Calculated properties

A 2D sheet of NbS2 (R-3m) (1-layer-thick film) was studied in r²SCAN+rVV10, where its N(E) within ~0.2 eV of EF equals 0.619 states/eV per atom.